Simulation summary

crystal; symmetry; theory; remark; volume per atom [Å³/atom]
Mg2Hg6SeSTe6; Pm, no. 6; SG4; -; 31.9
α-OsP4; P21/c; MACE-MPA-0 (machine-learned potential); -; 15.3
AlP; P42/mnm; PET-OMat-S (machine-learned potential); -; 21.9
BaIr2; P4_332, no. 212; SevenNet-l3i5 (machine-learned potential); -; 26.2
Co2Pd2Ni3; Imm2; r2SCAN; -; 12.0
Ta3Mo4; I4/mmm, no. 139; PET-MAD-S 1.6 (machine-learned potential); -; 16.6
Hf4BiAsP2; P-6m2; MACE-MPA-0 (machine-learned potential); -; 20.1
Mo2Co3Si4; Imm2; PBEsol; -; 13.4
HAlSeO5; C2/c, no. 15; PBEsol; -; 10.5
CoPt5Ni4; P4/mmm, no. 123; r2SCAN; -; 13.2
Co3Ni; R-3m, no. 166; PBEsol; -; 10.4
MnAl3; P4_2/mnm, no. 136; PET-OMat-S (machine-learned potential); -; 16.2
SrAu2ZnSn; I-4m2, no. 119; PET-OMAD-S (machine-learned potential); -; 22.6
AgBiOSe; P4/nmm; r2SCAN+D3(BJ)-ATM; -; 18.8
Pd3Cu5; Cmmm, no. 65; r2SCAN; -; 12.9
Ba2ZrTaO6; Fm-3m, no. 225; r2SCAN+D3(BJ)-ATM; -; 14.2
ScMnPt2; I4/mmm, no. 139; r2SCAN; -; 16.1
Y5Bi4S; I4/m, no. 87; PBEsol; -; 28.4
PtNi2CuAl4; P4mm, no. 99; r2SCAN; -; 12.7
Rb2ReBr6; Fm-3m, no. 225; PET-OMat-S (machine-learned potential); not the ground state; 35.3
Sr2SnO4; Fddd, no. 70; AM05; -; 17.8
LiFeSn2O6; C2/c, no. 15; HSE06; not the ground state; 12.1
LaCo4B4; P4_2/n, no. 86; PBEsol; -; 10.4
W3Mo4; C2/m, no. 12; r2SCAN; -; 15.8
AlGeO3; P-31m; r2SCAN; -; 11.7
Y2Ta2C3; C2/m; PBEsol; -; 15.2
BaCuSn; C2/m, no. 12; r2SCAN; -; 29.9
In4N2PSb; P1, no. 1; PBEsol; -; 21.9
Sc4TiO4Se4; C2/m, no. 12; PBEsol; -; 16.1
RaGa2Br6; R3; rVV10; -; 36.0
TaNbGa; Fmm2; PET-OMAD-S (machine-learned potential); -; 16.8
HfTiO4; I4_1md, no. 109; SevenNet-0 (machine-learned potential); -; 11.7